NaMnTe2 (P-3m1) | G0W0 from PBEsol | inelastic mean free path λ for electrons at 5 eV from one-shot GW with a PBEsol starting point 1.1 nm | τ_h at 2 eV (G₀W₀, PBEsol starting point) 2.7 fs | hole IMFP at 2 eV from PBEsol-based G0W0 0.9 nm